Simulation summary

r²SCAN run on tetragonal NpPSe (P4/nmm, no. 129) finished: density of states within about 0.2 eV of the Fermi level = 0.630 states/eV per atom, spin polarisation near the Fermi level = 80.57 %, largest spin moment on one atom = 3.488 μB
DFT-LDA run on monoclinic Zr₂S₂SeTe (Cm, no. 8), external pressure of 1 GPa finished: density of states within about 0.2 eV of the Fermi level = 0.124 states/eV per atom
HSE run on cubic silver germanide (Ag₇Ge) (Fm3̄m, no. 225), (001) plane strained biaxially by +0.5% finished: density of states within about 0.2 eV of the Fermi level = 0.305 states/eV per atom
GGA-PBEsol run on tetragonal Sc₃CoPt₂ intermetallic (P4/mmm, no. 123), (001) plane strained biaxially by +1.5% finished: density of states within about 0.2 eV of the Fermi level = 0.600 states/eV per atom, magnetocrystalline anisotropy (positive for an easy axis) = 0.016 meV/atom, magnetocrystalline anisotropy per volume (positive for an easy axis) = 0.158 MJ/m³, orbital moment of the most magnetic element = 0.045 μB, energy relative to the unstrained cell = 4.177 meV/atom, mean in-plane stress, positive in tension = 2.584 GPa
DFT-LDA run on BiNi2GaO6 (R3) finished: density of states within about 0.2 eV of the Fermi level = 0.277 states/eV per atom, spin polarisation near the Fermi level = -72.60 %, largest spin moment on one atom = 1.326 μB
HSE run on orthorhombic HfCoGa₂ intermetallic (Cmcm, no. 63) finished: density of states within about 0.2 eV of the Fermi level = 0.331 states/eV per atom
r2SCAN+D3(BJ) run on trigonal Nb₂VS₂Se₄ (P3m1, no. 156) finished: density of states within about 0.2 eV of the Fermi level = 0.650 states/eV per atom, spin polarisation near the Fermi level = 11.30 %, largest spin moment on one atom = 1.192 μB
BLYP run on cubic IrSn₂ intermetallic (Fm3̄m, no. 225), (001) plane strained biaxially by +0.8% finished: density of states within about 0.2 eV of the Fermi level = 0.491 states/eV per atom, mean Fermi velocity = 6.753 10⁵ m/s, energy relative to the unstrained cell = 1.315 meV/atom, mean in-plane stress, positive in tension = 1.108 GPa